compound	space group	system	theory	remark	result
cubic SrTiO3	Pm-3m	Zr on Sr's site	r2SCAN with HSE06 band edges	a further charge may be stable	highest stable charge 2 e; lowest stable charge 0.00 e
2H-WS₂	P6₃/mmc	Bi_S	r2SCAN+rVV10 with HSE06 band edges	this method missed its lab check	highest stable charge 0.00 e; lowest stable charge -1 e
YAl3N4	Cm	B on Y's site, an ordered alloy	HSE06	-	highest stable charge 2 e; lowest stable charge 0.00 e
trigonal LiNbO₃	-	Ga_Li	DD-RSH-CAM	a further charge may be stable	highest stable charge 2 e; lowest stable charge 0.00 e
β-Si₃N₄	P6₃/m	C_N, 2c site, 3-fold coordinated by silicon, average site–Si distance 1.73 Å	r2SCAN with HSE06 band edges	this method missed its lab check	highest stable charge 1 e; lowest stable charge -1 e
CuAu-ordered GaAlAs2	P-4m2	Na on Ga's site, an ordered alloy	DD-RSH-CAM	-	highest stable charge 0.00 e; lowest stable charge -2 e
2H-WSe₂	P6₃/mmc	As_W	DD-RSH-CAM	a further charge may be stable; this method missed its lab check	highest stable charge 0.00 e
sinoite (Si₂ON₂)	-	Fᵢ	HSE06	a lower state may be missing; a further charge may be stable; this method missed its lab check	highest stable charge 1 e; lowest stable charge -1 e
ZnInGaO₄	R3m	Ba_Zn	r2SCAN with HSE06 band edges	-	highest stable charge 1 e; lowest stable charge 0.00 e
alpha-AlF₃	-	Clᵢ	HSE06	a lower state may be missing; the carriers may be the host's own; a charge may not be stable; the guest may have taken a host atom's site; this method missed its lab check	highest stable charge 3 e
4H-SiC	P63mc	Mo on C's site, on the 2b site with 4 Si neighbours at a mean 1.88 Å	DD-RSH-CAM	-	highest stable charge 3 e; lowest stable charge -1 e
substitutional N on the Se site of freestanding single-layer Janus MoSSe (2H phase)	-	-	HSE06	-	highest stable charge 0.00 e; lowest stable charge -1 e
Pb₂ZrTiO₆	R3m	Zn_Zr	DD-RSH-CAM	a further charge may be stable	highest stable charge 0.00 e; lowest stable charge -2 e
h-BN	P63/mmc	Er on B's site	r2SCAN+rVV10 with HSE06 band edges	-	highest stable charge 1 e; lowest stable charge -1 e
Si₂CN₄	Aea2	P_Si	r2SCAN with HSE06 band edges	this method missed its lab check	highest stable charge 1 e; lowest stable charge -1 e
tetragonal rutile SnO₂	-	Pdᵢ	HSE06	a further charge may be stable; a lower state may be missing; this method missed its lab check	highest stable charge 4 e; lowest stable charge 0.00 e